Calculated properties

C [Fmmm], N substituting for C, 1 in 48 / r2SCAN+rVV10 (remark: doubtful: the cells may differ in a second way, such as a distortion that only some of them made, so their differences needn't come from the stated change) / lattice constant c 6.608 Å / change in volume per atom -1.340 %
CdHgTe2 [Cm], In substituting for Cd (site 3 of 3), 1 in 9 / DFT (PBEsol) / lattice constant c 13.03 Å / mean distance from the doped site to its 4 nearest neighbours 2.844 Å / change in volume per atom 0.802 %